{"formula": "monoclinic Hg3Ga4I4", "sg": "C2/m, #12", "xc": "r²SCAN+rVV10", "plasma frequency [eV]": 0.37, "rms Fermi velocity [×10⁵ m/s]": 2.58, "resistivity times mean free path [×10⁻¹⁶ Ω m²]": 994, "lowest plasma frequency [eV]": 0.27, "highest plasma frequency [eV]": 0.50, "resistivity times mean free path along best axis [×10⁻¹⁶ Ω m²]": 598}
{"formula": "triclinic Na2BaUF8", "sg": "P1, #1", "xc": "r²SCAN+U", "formation energy [eV per atom]": -3.74}
{"formula": "SmSbTe", "sg": "P4/nmm", "xc": "r²SCAN+rVV10", "field gradient Vzz (Sb) [×10²¹ V/m²]": -43.9, "field gradient's asymmetry (Sb)": 0.00, "quadrupole coupling size (Sb) [MHz]": 576, "highest NQR line (Sb) [MHz]": 173}
{"formula": "orthorhombic Ca5Au6", "sg": "Immm, #71", "xc": "DFT-r2SCAN", "mean Bader charge (Ca) [e]": 1.42, "mean Bader charge (Au) [e]": -1.18}